Computed values

A substrate-free layer, 0.89 nm thick, parallel to the (001) plane of orthorhombic Cu₃Al (Pmmn) (8-layer slab, symmetric Al/Cu termination with the cut plane 0.77 Å above the nearest Cu layer beneath it, a shorter than b, T = 300 K, transport along [100]) was studied in DFT-r2SCAN (remark: not checked against measurements), where its conductance per unit width in the ballistic limit equals 9.06 G₀/nm, its ballistic conductance normalised to cross-sectional area equals 0.785 ×10¹⁵ S/m², its ballistic conductance per area normalized to the bulk value equals 0.747 and its conductivity relative to bulk at the same constant relaxation time equals 0.717. The C–F complex (C_{Si}–F_{C}) in 4H-silicon carbide (on the hexagonal site of Si and the quasi-cubic site of C, magnetic moment 0 μB at charge +3 and 1 μB at charge +2, metastable configuration at charge +3) was studied in DFT-r2SCAN (remark: such barriers missed their lab check, and real ones can be far lower), where its electron capture barrier from Marcus theory (initial charge state +3) equals 2.50 eV, its classical hole capture barrier at charge +2 from the configuration coordinate diagram equals 0.01 eV and its nonradiative hole capture barrier in the Marcus approximation, charge state +2 before capture equals 0.02 eV. K on Si's site in beta-Si3N4 (P63/m) (charge -3, K relaxed off the site, like an interstitial beside a vacancy) was studied in DFT-HSE06 (remark: its small supercell probably lowers the symmetry), where its d(K–N) for the nearest N atom among the neighbours of K and of its original site equals 2.41 Å, its 2nd shortest K–N distance, counting neighbors of K and of its unrelaxed position equals 2.52 Å, its K–N distance (3rd to 4th nearest N among the neighbors of K and of its initial site) equals 2.61 Å and its K–N distance (5th nearest N among the neighbors of K and of its original site) equals 4.16 Å. Within transition-state theory on HSE06-D3(BJ)//r²SCAN+rVV10, the reaction AlCl3(g) → AlCl2* + Cl* (dissociative adsorption) at two bonded surface atoms (bare Ge and bare Ge) on H-covered Ge(110) surface, apart from the reacting sites (surface supercell of 1.36 nm²) (remark: r2SCAN+rVV10 missed its lab check on barriers) is found to have a log₁₀ of the first-order rate constant for reaction from the adsorbed state, in s⁻¹, at 300 °C of 10.9, a log₁₀ of the first-order rate constant for reaction from the adsorbed state, in s⁻¹, at 400 °C of 11.2 and a log₁₀ of the first-order rate constant for reaction from the adsorbed state, in s⁻¹, at 500 °C of 11.4. an intermediate of the gas-phase ligand exchange Ti(CH3)2Cp2 + AlH3 → TiH(CH3)2Cp + AlH2Cp (singlet, with both the old and the new bonds) was studied in PW6B95-D3(BJ)//ωB97X-D3(BJ) (remark: not checked against measurements), where its enthalpy relative to the separated reactants at 298 K equals -7.2 kJ mol⁻¹. one Br atom on free-standing graphene with a divacancy rebuilt as three pentagons and three heptagons was studied in r²SCAN+rVV10 (remark: r2SCAN+rVV10 missed the one such barrier measured; bonds of the sheet break open), where its relative energy ΔE at the permeation TS (vs. free atom) equals 7.37 eV, its energy relative to ½ Br₂ at the transition state for passing through equals 8.52 eV and its energy relative to an adatom on the pristine sheet, at the transition state for passing through equals 8.11 eV. Within r²SCAN + T-matrix and Boltzmann transport, Sc incorporated on the Al sublattice in α-alumina (defect charge -1, spin moment 1 μB, scattering by free carriers excluded, direction-averaged) (remark: this method missed its lab check on dopants that give free carriers; the defect's scattering is probably a little low; leaves out scattering by the defect's spin or reorientation) is found to have a phononic thermal conductivity at 300 K with 1 × 10¹⁷ defects per cubic centimeter of 39.5 W/(m K), a lattice thermal conductivity at 300 K for a defect concentration of 1 × 10¹⁸ cm⁻³ of 39.4 W/(m K), a lattice thermal conductivity at 300 K for a defect concentration of 1 × 10¹⁹ cm⁻³ of 38.6 W/(m K), a κL at 300 K with 1 × 10²⁰ defects/cm³ of 33.4 W/(m K) and a phonon heat conductivity for 1 × 10²¹ defects per cubic centimeter at 300 K of 20.8 W/(m K). Within DFT-r2SCAN, the Li–Mn complex (Li_{Ga}–Mn_{Ga}) in GaN (gallium nitride) (charge -2, Cs symmetry, atom: the defect's Li, with 4 N as neighbours) is found to have an on-site IFC along the stiffest principal axis (rest of the lattice fixed) of 5.99 eV/Å², an on-site IFC (intermediate axis, other atoms fixed) of 5.65 eV/Å² and a lowest eigenvalue of the single-atom Hessian (all other atoms frozen) of 4.47 eV/Å². An H atom (neighbours Ga at 1.74 Å (which has 3 O), Ga at 1.76 Å (3 O); nearest O at 2.68 and 2.69 Å) at an O vacancy holding one H (charge +1; as H on metal; the missing O was bonded to 1 In and 2 Ga; nearest metals Ga at 1.8 Å, Ga at 1.9 Å, In at 2.4 Å, Ga at 3.2 Å and Ga at 3.5 Å) in amorphous In-Ga-Zn oxide (In:Ga:Zn = 1:4:1) was studied in HSE06 on r²SCAN geometries (remark: such values missed their lab check, which had only other elements; a learned potential made the glass), where its ²H quadrupole coupling C_Q (eQV_zz/h) equals 0.069 MHz and its asymmetry parameter η of the electric field gradient tensor equals 0.37. Within DFT-r2SCAN, an O vacancy with added N near the interface of amorphous Al₂O₃ on ZnO(112̄0) (within non-crystalline Al₂O₃, 0.5 Å from interface no. 1) (remark: one site in one model; a lower structure may be missing; includes a wider rearrangement of the stack; not checked against measurements) is found to have a passivation reaction energy relative to N₂ molecules, with the Fermi level at ZnO midgap (negative if exothermic) of 2.48 eV and a passivation reaction energy (negative if exothermic) from NH₃, releasing 3/2 H₂, Fermi level at mid-gap of ZnO of 3.47 eV. Within harmonic transition-state theory on RPBE//rev-vdW-DF2, the surface step AlH(CH₃)₂* → AlH(CH₃)* + CH₃* on aluminum/copper-terminated θ-CuAl₂(101) (remark: it probably has a faster way to split) is found to have a log10 of the forward rate coefficient in s⁻¹ at 200 °C of 8.3, a log10 of the forward rate coefficient in s⁻¹ at 300 °C of 8.9, a log10 of the forward rate coefficient in s⁻¹ at 400 °C of 9.4, a log10(k_rev/s⁻¹) at 300 °C, per site at unit coverages of 8.3 and a base-10 logarithm of the reactive sticking coefficient at 300 °C of -1.9. A C atom (bonded to 3 H and C; one of 2 alike) of intact adsorbed iPrOH on clean InP(110) surface (surface concentration Γ = 0.68 nm⁻²) was studied in HSE06 ΔSCF on r²SCAN+rVV10 geometries (remark: its lab check passed, but had no case like this), where its C 1s core-level binding energy (CLBE, from the surface's pre-adsorption vacuum level, aligned to one measured peak) equals 290.00 eV. A Si-on-Hf antisite defect in tetragonal HfSiO₄ (hafnium silicate) (I4₁/amd) (total spin moment of 2 μB in the +2 charge state and 1 μB in the +1 charge state) was studied in DD-r²SCAN + one-dimensional multiphonon theory with HSE06 coupling (remark: the same atoms are lower as another defect; a real capture probably passes through an excited state; the carrier moves to other atoms on the way, and a lower barrier may exist; such values missed their lab check badly, and real capture can be far faster), where its direct NMP hole capture cross section, 300 K, charge state +1 equals 4.5e-20 cm². The ligand transfer F* + AlCl(CH3)2 → CH3* + AlFCl(CH3), which hands CH3 to a top Al atom (originally bonded to 5 F) on alpha-AlF₃(112̄0) (cell area 1.39 nm²) was studied in HSE06-D3(BJ)//r²SCAN+rVV10 (remark: not checked against measurements), where its energy of adsorption before the reaction step (negative if bound) equals -2.26 eV, its energy change of reaction, separated reactants to products after desorption equals -0.16 eV, its reaction energy to the adsorbed products, referenced to the separated reactants, excluding desorption equals -2.39 eV and its E_des(product) equals 2.23 eV. the surface reaction CH₂C(C)CH₂_ads → CH₂CC_ads + CH₂_ads on NiAl(100), Al termination was studied in r²SCAN+rVV10//rev-vdW-DF2 (remark: not checked against measurements), where its reaction energy for separately adsorbed reactants and products equals 0.14 eV. Within r²SCAN+rVV10, the reaction Zr* + 4 F* + 4 Htfac(g) → Zr vacancy + Zr(tfac)4(g) + 4 HF(g) (tfac = trifluoroacetylacetonate) at a top Zr atom (originally bonded to 6 F) on beta-ZrF₄ (100) (cell area 1.54 nm²) (remark: this method missed its lab check on which materials etch) is found to have a net reaction energy per atom removed of 3.17 eV.